r2SCAN gives Bi2WO6 (space group Aea2) (at 6 GPa) a change in volume of -6.651 %. LDA gives CoPdAg2In (space group P3m1) (+1.6% biaxial strain in the (0001) plane) a net magnetic moment of 0.35 μB/atom. PET-OMat-S (machine-learned potential) gives B2NP (space group P-4m2, No. 115) a formation energy of -0.39 eV/atom. r2SCAN+rVV10 gives tin monophosphide (space group R3m, No. 160) a density of states within about 0.2 eV of the Fermi level of 0.042 states/eV per atom. PBEsol predicts that gallium(III) telluride (space group I4_1md, No. 109) (-0.75% biaxial strain in the (001) plane) has a volume of 34.0 Å³/atom. r2SCAN predicts that Li2CdI4 (space group I-42m, No. 121) has a formation energy of -1.24 eV/atom. r2SCAN+D3(BJ) gives SnPt2S2Se4 (space group C2, No. 5) (remark: without LO-TO splitting) a highest zone-center phonon frequency of 318 cm-1. HSE06 predicts that CoAlSi (space group P2_1/m, No. 11) (at 6 GPa) has a lowest optical phonon at the zone centre (negative if imaginary) of 189.2 cm⁻¹. EAM (force field) predicts that Cu5Au (space group P2/m, No. 10) has a volume of 12.7 Å³/atom. PBEsol predicts that ordered Rb0.5K0.5AuSe0.25S0.75 (space group Imm2, No. 44) has a volume of 28.8 Å³/atom. PBE0 predicts that Li2LaAlO4 (space group I-42m, No. 121) (+2.4% biaxial strain in the (110) plane, other dimensions held) has a theoretical smallest direct gap of 7.241 eV. PET-OMAD-S (machine-learned potential) gives VMoSb4 (space group Cm) a volume of 20.5 Å³/atom.